First-principles data

Within r2SCAN, a (11-20)-oriented surface of delafossite silver aluminate (R-3m, rhombohedral) (AgAlO2 termination above AgAlO2) is found to have an outward relaxation of surface O atoms relative to the slab center of 0.04 Å, an outward relaxation of surface Al atoms relative to the slab center of -0.27 Å and an outward relaxation of surface Ag atoms relative to the slab center of 0.12 Å.